First-principles data

1. reaction Ru(C2H5)Cl3* + H* → RuCl3* + C2H6* on the Ru(0001) surface: r2SCAN+rVV10//rev-vdW-DF2 (remark: this method puts whole depositions too far uphill) reaction energy (each species adsorbed separately) 0.77 eV